* BiTeS (010) surface in C2/m, 8.5 Å thick film: PBEsol γ_surf 0.37 J/m²
* Sn2GeSi3N8 in C2/m, Al substituting for Si (6-fold site), 1 in 6: r²SCAN (remark: doubtful: the moment doesn't fit the electron count, so bands are partly filled on this k-mesh) net spin magnetisation per cell 0.719 Bohr magnetons, largest local spin magnetic moment μ_spin 0.109 Bohr magnetons
* ordered ZrBr₁.₅Cl₁.₅ in P6̄2m, sulfur on the bromine site, sublattice concentration 1/9: HSE06+D3(BJ) computed max. energy gap near EF 0.777 eV, computed energy gap between occupied and unoccupied states 0.000 eV
* LiSnS₂ in R3̄m: r2SCAN+SOC N(E) within ~0.2 eV of EF 0.354 states/eV per atom, average vF 4.913 10⁵ m/s
* ordered Cs₀.₈K₀.₂H in R3̄m: N12-SX computed min. direct gap 3.322 eV
* Mn₂Ga₂Si (101̄0) surface in P3̄m1, 10.4 Å thick film: r2SCAN+rVV10 net magnetization 1.07 μ_B/atom
* famatinite-type In₀.₇₅Ga₀.₂₅As, neutral missing gallium atom, 32-atom supercell, referenced to the pure elements: r2SCAN-L formation enthalpy 3.38 eV
* MgZn₄S₃Te₂ (112̄0) surface in R3m, 8.0 Å thick film: LDA VBM depth below vacuum 5.82 eV